Calculated properties

[r²SCAN+rVV10] Si(100)-(2×1):Cl with one Cl per dimer atom, reaction HfCl4 → HfCl3* + Cl* (opening one of the surface's Si-Si bonds), 1.18 nm² supercell: r(Hf–Si) for the bond formed, product structure = 2.81 Å, r(Cl–Si) for the bond formed, product structure = 2.07 Å